r²SCAN+rVV10 with HSE06 band edges gives tetragonal AgLaOS(001) deposited on rhombohedral CuGaO2(01-12) a valence band lineup (AgLaOS measured from CuGaO2) of 0.788 eV and a conduction band lineup (AgLaOS measured from CuGaO2) of 0.741 eV.

r²SCAN+rVV10 with HSE06 band edges gives SiO2(100) (I-42d) deposited on cubic Sc2O3(110) a valence band lineup (SiO2 measured from Sc2O3) of -1.42 eV and a conduction band lineup (SiO2 measured from Sc2O3) of 0.725 eV.

r²SCAN+rVV10 with HSE06 band edges gives P-3m1 MgI2(0001) on Fm-3m SnF3(111) a valence band lineup (MgI2 measured from SnF3) of 0.742 eV and a conduction band lineup (MgI2 measured from SnF3) of 0.909 eV.

r²SCAN+rVV10 with HSE06 band edges gives hexagonal CaIn2P2(0001) deposited on zinc-blende BN(110) a valence band lineup (CaIn2P2 measured from BN) of 3.22 eV and a conduction band lineup (CaIn2P2 measured from BN) of -1.43 eV.

r²SCAN+rVV10 with HSE06 band edges predicts that trigonal BaMg2Bi2(0001) deposited on orthorhombic CsO(010), lattice match 2 has a valence band lineup (BaMg2Bi2 measured from CsO) of 1.73 eV and a conduction band lineup (BaMg2Bi2 measured from CsO) of -0.931 eV.

r²SCAN+rVV10 with HSE06 band edges gives rhombohedral NaRhO2(0001) deposited on cubic GaAs(110) a valence band lineup (NaRhO2 measured from GaAs) of 0.131 eV and a conduction band lineup (NaRhO2 measured from GaAs) of 2.07 eV.

r²SCAN+rVV10 with HSE06 band edges gives hexagonal Al5C3N(0001) deposited on cubic Ge(111), lattice match 2 a valence band lineup (Al5C3N measured from Ge) of -1.73 eV and a conduction band lineup (Al5C3N measured from Ge) of -0.102 eV.

r²SCAN+rVV10 with HSE06 band edges gives rhombohedral Bi2Te2Se(0001) deposited on hexagonal MoSe2(0001) a valence band lineup (Bi2Te2Se measured from MoSe2) of -0.0763 eV and a conduction band lineup (Bi2Te2Se measured from MoSe2) of -1.18 eV.

r²SCAN+rVV10 with HSE06 band edges predicts that cubic CaSe(100) deposited on rhombohedral KTbS2(10-14) (remark: 4f levels left out) has a valence band lineup (CaSe measured from KTbS2) of 0.656 eV and a conduction band lineup (CaSe measured from KTbS2) of 0.362 eV.

r²SCAN+rVV10 with HSE06 band edges gives cubic ZnS(100) deposited on orthorhombic Bi2SiO5(100) a valence band lineup (ZnS measured from Bi2SiO5) of 1.58 eV and a conduction band lineup (ZnS measured from Bi2SiO5) of 1.25 eV.

r²SCAN+rVV10 with HSE06 band edges predicts that orthorhombic MgB4(100) deposited on monoclinic Ba2Bi2O5(10-1) has a valence band lineup (MgB4 measured from Ba2Bi2O5) of 3.22 eV and a conduction band lineup (MgB4 measured from Ba2Bi2O5) of 1.16 eV.

r²SCAN+rVV10 with HSE06 band edges gives orthorhombic SnS(100) deposited on tetragonal BaO2(001) a valence band lineup (SnS measured from BaO2) of 0.760 eV and a conduction band lineup (SnS measured from BaO2) of -1.87 eV.

r²SCAN+rVV10 with HSE06 band edges gives monoclinic SrNb2O6(011) deposited on orthorhombic BaZnOS(001), lattice match 2 a valence band lineup (SrNb2O6 measured from BaZnOS) of -2.11 eV and a conduction band lineup (SrNb2O6 measured from BaZnOS) of -0.976 eV.

r²SCAN+rVV10 with HSE06 band edges gives orthorhombic LaOS(201) deposited on cubic AgCl(110) a valence band lineup (LaOS measured from AgCl) of 1.35 eV and a conduction band lineup (LaOS measured from AgCl) of 1.50 eV.

r²SCAN+rVV10 with HSE06 band edges gives scheelite-type CaZnF4(001) deposited on scheelite-type SrZnF4(001) a valence band lineup (CaZnF4 measured from SrZnF4) of 0.0302 eV and a conduction band lineup (CaZnF4 measured from SrZnF4) of 0.197 eV.

r²SCAN+rVV10 with HSE06 band edges gives orthorhombic CsO(011) deposited on rhombohedral Al2O3(0001) a valence band lineup (CsO measured from Al2O3) of 2.93 eV and a conduction band lineup (CsO measured from Al2O3) of -2.04 eV.

r²SCAN+rVV10 with HSE06 band edges gives trigonal PtS2(0001) deposited on rhombohedral Sb2Te3(0001) a valence band lineup (PtS2 measured from Sb2Te3) of -0.775 eV and a conduction band lineup (PtS2 measured from Sb2Te3) of 0.214 eV.

r²SCAN+rVV10 with HSE06 band edges predicts that cubic BP(110) deposited on chalcopyrite CuInTe2(110) has a valence band lineup (BP measured from CuInTe2) of -0.0118 eV and a conduction band lineup (BP measured from CuInTe2) of 1.11 eV.

r²SCAN+rVV10 with HSE06 band edges gives Cccm SrGa2Te4(110) on R-3m GaGeTe(0001), fit 2 a valence band lineup (SrGa2Te4 measured from GaGeTe) of -1.18 eV and a conduction band lineup (SrGa2Te4 measured from GaGeTe) of -1.14 eV.

r²SCAN+rVV10 with HSE06 band edges predicts that hexagonal MoS2(0001) deposited on cubic SrTiO3(100), lattice match 2 has a valence band lineup (MoS2 measured from SrTiO3) of 1.34 eV and a conduction band lineup (MoS2 measured from SrTiO3) of -0.548 eV.

r²SCAN+rVV10 with HSE06 band edges gives cubic ZnTe(100) deposited on hexagonal SrAgP(10-10) a valence band lineup (ZnTe measured from SrAgP) of -0.972 eV and a conduction band lineup (ZnTe measured from SrAgP) of 0.119 eV.

r²SCAN+rVV10 with HSE06 band edges predicts that rhombohedral AlF3(01-12) deposited on orthorhombic AlGaN2(010) [wurtzite (10-10)] has a valence band lineup (AlF3 measured from AlGaN2) of -4.67 eV and a conduction band lineup (AlF3 measured from AlGaN2) of 1.69 eV.

r²SCAN+rVV10 with HSE06 band edges gives trigonal Tm2O2S(01-11) deposited on tetragonal MgF2(100) (remark: 4f levels left out) a valence band lineup (Tm2O2S measured from MgF2) of 5.33 eV and a conduction band lineup (Tm2O2S measured from MgF2) of -0.173 eV.

r²SCAN+rVV10 with HSE06 band edges gives cubic InP(110) deposited on anti-Ruddlesden-Popper Na4OI2(001) a valence band lineup (InP measured from Na4OI2) of 0.162 eV and a conduction band lineup (InP measured from Na4OI2) of -2.18 eV.

r²SCAN+rVV10 with HSE06 band edges gives orthorhombic ZnSiN2(010) deposited on trigonal SrMg2N2(10-11) a valence band lineup (ZnSiN2 measured from SrMg2N2) of -0.387 eV and a conduction band lineup (ZnSiN2 measured from SrMg2N2) of 1.55 eV.

r²SCAN+rVV10 with HSE06 band edges gives tetragonal CaO2(001) deposited on scheelite-type CaWO4(001) a valence band lineup (CaO2 measured from CaWO4) of 2.25 eV and a conduction band lineup (CaO2 measured from CaWO4) of 1.78 eV.

r²SCAN+rVV10 with HSE06 band edges predicts that C2/m As2Te3(100) on R-3m RbErS2(10-11), fit 2 (remark: 4f levels left out) has a valence band lineup (As2Te3 measured from RbErS2) of 0.877 eV and a conduction band lineup (As2Te3 measured from RbErS2) of -1.62 eV.

r²SCAN+rVV10 with HSE06 band edges predicts that trigonal Li2CeN2(0001) deposited on trigonal Ge2Sb2Te5(0001) has a valence band lineup (Li2CeN2 measured from Ge2Sb2Te5) of -0.203 eV and a conduction band lineup (Li2CeN2 measured from Ge2Sb2Te5) of 2.14 eV.

r²SCAN+rVV10 with HSE06 band edges predicts that orthorhombic RuP2(101) deposited on monoclinic Ga2O3(100), lattice match 2 has a valence band lineup (RuP2 measured from Ga2O3) of 3.06 eV and a conduction band lineup (RuP2 measured from Ga2O3) of -0.0569 eV.

r²SCAN+rVV10 with HSE06 band edges gives tetragonal Cu2CdSiTe4(001) deposited on cubic BaSnO3(100) a valence band lineup (Cu2CdSiTe4 measured from BaSnO3) of 1.69 eV and a conduction band lineup (Cu2CdSiTe4 measured from BaSnO3) of 0.241 eV.

r²SCAN+rVV10 with HSE06 band edges predicts that monoclinic InGa3N4(010) [wurtzite (11-20)] deposited on cubic AgCl(100) has a valence band lineup (InGa3N4 measured from AgCl) of 0.344 eV and a conduction band lineup (InGa3N4 measured from AgCl) of 0.173 eV.

r²SCAN+rVV10 with HSE06 band edges gives tetragonal In2S3(001) deposited on orthorhombic CdP2(100) a valence band lineup (In2S3 measured from CdP2) of -1.35 eV and a conduction band lineup (In2S3 measured from CdP2) of -1.54 eV.